Computed values

Task: estimate the r²SCAN result for ordered Ba0.25Sr0.75In [P4/mmm].
Answer: dip position in the reflection spectrum 570 nm and reflectivity at the dip 56 %

Q: What does r²SCAN give for In2Hf [Pnma]?
A: The N(E_F) is 0.31 per eV per atom.